Calculated properties

PET-OMat-S (machine-learned potential) predicts that a (010) slab of β-NaFeO2-type cadmium germanium nitride (d_slab = 6.9 Å) has a surface energy γ of 1.30 J/m^2.

hybrid DFT (HSE06) gives a (110) slab of TaRuCoZn (F-43m) (d_slab = 8.5 Å) (remark: doubtful: it includes the strain energy of another functional's geometry) a surface energy γ of 2.88 J/m^2.

hybrid DFT (HSE06) gives the (110) surface of Ru2NiAl2 (I4mm) (6.2 Å film) (remark: doubtful: it includes the strain energy of another functional's geometry) a surface energy γ of 2.11 J/m^2.

DFT (LDA) gives a (001) slab of Ca3Ir2Zn3 (Cmcm) (d_slab = 14.8 Å) (remark: doubtful: it includes the strain energy of another functional's geometry) a surface energy γ of 1.30 J/m^2.

r2SCAN+rVV10 predicts that a (110) slab of Fe3Al5 (P4/mmm) (d_slab = 10.4 Å) (remark: doubtful) has a surface energy γ of 1.92 J/m^2.

DFT (r2SCAN) gives a (100) slab of chromium diarsenide (CrAs2) (C2/m) (d_slab = 15.3 Å) (remark: doubtful: it includes the strain energy of another functional's geometry) a surface energy γ of 0.62 J/m^2.

Stillinger-Weber (force field) predicts that a (100) slab of ordered Hg0.4Zn0.6S (Imm2) (d_slab = 7.8 Å) has a surface energy γ of 0.93 J/m^2.

DFT (LDA) gives a (001) slab of ZrBi (P4/nmm) (d_slab = 6.3 Å) (remark: doubtful: it includes the strain energy of another functional's geometry) a surface energy γ of 0.44 J/m^2.

HISS predicts that a (10-10) slab of ordered SrNi2Ge0.5Si0.5 (P-3m1) (d_slab = 10.5 Å) (remark: doubtful: it includes the strain energy of another functional's geometry) has a surface energy γ of 1.40 J/m^2.

DFT (PBEsol) gives a (110) slab of MgHfPt2Sb2 (I-42d) (d_slab = 11.1 Å) a surface energy γ of 1.39 J/m^2.

DFT (r2SCAN) gives the (110) surface of BaY4In5 (P4/mmm) (8.0 Å film) a surface energy γ of 0.81 J/m^2.

DFT (r2SCAN) predicts that a (100) slab of HfCo4As2 (P4_2/mnm) (d_slab = 7.0 Å) (remark: doubtful) has a surface energy γ of 1.63 J/m^2.